{"formula": "m-HfO2", "case": "Hf-site Fe, charge state -1, 5 unpaired electrons, free-carrier scattering neglected, defect concentration 1 × 10²⁰ cm⁻³, directionally averaged", "xc": "HSE06 (partly with r²SCAN force constants) + T-matrix and Boltzmann transport", "remark": "the same calculation in r2SCAN missed its lab check on dopants that give free carriers; the defect's scattering is probably a little low; leaves out scattering by the defect's spin or reorientation; the host's anharmonic force constants fit less well than usual", "κL reduction at 300 K [%]": 12, "extra thermal resistivity at T = 300 K [m K/kW]": 11}
{"formula": "β-Si3N4(0001) surface with 6.0 OH groups and 6.0 NH groups per nm²", "case": "etch step (*N)SiF3 + HF(g) + NH3(g) → *NH + NH3(g) + SiF4(g) (HF breaking the last Si-N back bond, with NH3 as the proton's relay; once the site has reacted with 2 HF), 1.50 nm² supercell", "xc": "r²SCAN+rVV10", "remark": "not checked against measurements; a lower adsorbed state, with the proton already passed, may exist; a proton is already shared or passed in the adsorbed state; the surface is metastable, as it has a lower form", "E(slab with both reactants co-adsorbed) − E(slab) − ΣE(isolated molecules) [eV]": -1.65}